Computed values

Within AM05, CuInSiSe4 (space group I-4, no. 82) is found to have a calculated band gap E_g of 1.1 eV.

Within DD-r²SCANH+SOC, GaNbO4 (space group C2/m) (+4.5% biaxial strain in the (010) plane) is found to have a calculated band gap E_g of 6.4 eV.

MnPd5 (space group Cmmm, no. 65) was studied in WC, where its calculated band gap E_g equals 0.0 eV.

rhombohedral potassium niobate (+1% equibiaxial strain in (10-10), other strain components zero) was studied in RS-DDH, where its calculated band gap E_g equals 4.1 eV.

Ba4N2HI (space group R-3m, no. 166) was studied in DFT-HSE06, where its calculated band gap E_g equals 2.0 eV.

Within HISS, Sc3AgAl2 (space group P4/mmm, no. 123) (same cell size and shape as Sc3CuAl2) is found to have a calculated band gap E_g of 0.0 eV.

Pt5Pd (space group P4/mmm, no. 123) was studied in HSEsol, where its calculated band gap E_g equals 0.0 eV.

BeCd2SeTe2 (space group Imm2) was studied in DD-RSH-CAM, where its calculated band gap E_g equals 2.0 eV.

Within DFT-PBEsol, HgSc2SeTe3 (space group P1, no. 1) is found to have a calculated band gap E_g of 1.0 eV.

Within revPBE0+SOC, ThCdNAs (space group R-3m, no. 166) (+1.5% [11-20] uniaxial strain) is found to have a calculated band gap E_g of 1.6 eV.

LiIBr2 (space group P63/mmc, no. 194) was studied in DFT-HSE06, where its calculated band gap E_g equals 1.9 eV.

Within r²SCAN+D3(BJ)-ATM+SOC, SrCaAu2Al2 (space group P-3m1, no. 164) is found to have a calculated band gap E_g of 0.0 eV.

Au4In7Pd (space group P-43m, no. 215) was studied in OFR2, where its calculated band gap E_g equals 0.0 eV.

Hf3TiS8 (space group C2/m, no. 12) was studied in evGW@r²SCAN, where its calculated band gap E_g equals 1.3 eV.

Within WC, CdSiN2 (space group I-42d) (-2.25% biaxial strain in the (001) plane, other dimensions held) is found to have a calculated band gap E_g of 1.9 eV.

Within revM11, MnZn3Te4 (space group P-42m, no. 111) is found to have a calculated band gap E_g of 6.5 eV.